α-cristobalite SiO2(101) with a single-silanol density of 4.9 nm⁻², reaction O-WF5* + tBuOH → O-WF4(OtBu)* + HF (co-reactant's ligand exchange; following O-H* + WF6 → O-WF5* + HF; the grafted W is bonded to one O of the surface), in-plane supercell area of 1.63 nm² | HSE06-D3(BJ)//r²SCAN+rVV10 | lowest unoccupied level of the slab (after the step, with any gaseous product gone, relative to vacuum) -3.95 eV